First-principles data

According to r²SCAN+rVV10, BaPtO3 (space group P63/mmc) has a calculated minimum vertical band gap of 2.314 eV.

According to DFT-PBEsol, Cu2PtMn (space group P4/mmm) (pressurized to 5 GPa) has a density of states within about 0.2 eV of the Fermi energy of 0.358 states/eV per atom, an average Fermi velocity of 4.910 10⁵ m/s, a spin polarization near E_F of -24.24 %, a max. atomic spin moment m_s of 3.761 Bohr magnetons, a magnetocrystalline anisotropy energy (positive for an easy axis) of -0.304 meV/atom and a uniaxial magnetocrystalline anisotropy constant K_u (positive for easy axis) of -3.867 MJ/m³.

According to MACE-MPA-0 (machine-learned potential), CoIrHfSc (space group F-43m) (biaxial ε_∥ = +1%, (110) plane) has a volume per atom of 16.7 Å3/atom.

According to DFT-PBEsol, RhCa2 (space group I4/mmm) (remark: doubtful) has an average Fermi velocity of 5.627 10⁵ m/s.

According to PBEsol+DMFT, ordered Mg1.5Zn0.5VO4 (space group R-3m) (ε_[0001] = -2.4%, uniaxial) has a calculated E_gap of 0.52 eV.

According to DFT-PBEsol, Ga3PtY4 (space group Imm2) (pressurized to 2 GPa) has a density of states within about 0.2 eV of the Fermi energy of 0.751 states/eV per atom.

According to r²SCAN+D3(BJ), SiCl2F3I (space group Cmce) has a heat of formation of -1.99 eV/atom.

At the hybrid DFT (HSE06) level, LaAsS (space group Pnma) (remark: doubtful: it includes the strain energy of another functional's geometry) shows a heat of formation of -1.85 eV/atom.

At the r²SCAN+rVV10 level, Al2BN2Sb (space group P3m1) shows a volume per atom of 13.3 Å3/atom.

At the DFT-PBEsol level, NiInSb (space group F-43m) shows a wavenumber of the lowest-lying optical phonon at the Brillouin zone centre (negative if imaginary) of 142.6 cm-1.

At the DFT-PBEsol level, NiSr2O2Cl2 (space group I4/mmm) (opposite spins on successive (110) layers) shows a density of states within about 0.4 eV of the Fermi energy of 0.572 states/eV per atom, a max. atomic spin moment m_s of 0.000 Bohr magnetons and a relative energy E_rel (FM-initialized state taken as zero) of 24.36 meV per Ni atom.

According to MACE-MPA-0 (machine-learned potential), CrCuTe2 (space group Cm) (remark: not the ground state) has a volume per atom of 24.3 Å3/atom.